First-principles data

Calculations on the reaction CH2CHCH2* → CH2CHCH* + H* on Al-terminated NiAl(100) with harmonic transition-state theory on rev-vdW-DF2 (remark: this method missed its lab check on barriers) yield a log10(kf/s⁻¹) at 200 °C of 1.6, a log10(kf/s⁻¹) at 300 °C of 3.7, a log10(kf/s⁻¹) at 400 °C of 5.2 and a log10 of the site-normalized backward rate constant in s⁻¹ at unit coverages, 300 °C of 2.6.